crystal & space group & method & result \\
\hline
Y$_{3}$IrGa$_{3}$Si$_{2}$ & P-62m & r2SCAN & EFG tensor eigenvalue V$_{zz}$ for Y 2.77 ×10²¹ V/m²; asymmetry parameter η of the Y EFG tensor 0.33; EFG tensor eigenvalue V$_{zz}$ for Ga -9.59 ×10²¹ V/m²; asymmetry parameter η of the Ga EFG tensor 0.33; magnitude of the Ga quadrupole coupling constant 39.6 MHz; max. NQR freq. (Ga) 20.2 MHz \\
C$_{16}$H$_{12}$Cl$_{2}$N$_{2}$S$_{3}$ & C2/c & r²SCAN+rVV10 & formation energy per atom 0.02 eV per atom \\
Ni$_{4}$InSe$_{8}$ & F-43m & r2SCAN & B$_{0}$ 60 GPa \\
KH$_{2}$Cl$_{3}$ & C2/c & r²SCAN shifted to the HSE06 gap & refractive index at 589 nm at 36° to the c axis 1.52; RI at 589 nm (along b) 1.65; RI at 589 nm (vibration direction 13° from a) 1.68 \\